When hexagonal SiC (4H, P6₃mc) with 3.0×10²¹ Pb atoms/cm³ occupying 6.25% of the C positions (periodic array of neutral dopants, site beside 4 Si (hexagonal), at the undoped r2SCAN lattice, site symmetry 3m, no spin-orbit coupling) is calculated with HSE06 on r²SCAN geometries (remark: not checked against measurements; the structure may be peculiar to so small a cell; another form is close in energy, and other methods may prefer it; the doped cell is a semimetal; the conduction band edge is ill-defined), the doping shift of the fourth-lowest component of the split conduction band edge is 0.356 eV, the spectral-weight fraction of the fourth-lowest CBM-derived level is 12 %, the shift on doping of the fifth-lowest level into which the conduction band edge splits is 0.676 eV and the spectral weight of the fifth-lowest level into which the conduction band edge splits is 13 %. When InAs (F-43m) at 6.25% Cl occupancy of the As site (1.1×10²¹ Cl atoms per cm³) (periodic array of neutral dopants, at the undoped r2SCAN+rVV10 lattice, site symmetry mm2, no spin-orbit coupling) is calculated with r2SCAN (remark: not checked against measurements; the host is distorted throughout the cell; the conduction band edge is ill-defined), the doping shift of the fourth-lowest component of the split conduction band edge is 0.524 eV and the spectral-weight fraction of the fourth-lowest CBM-derived level is 49 %.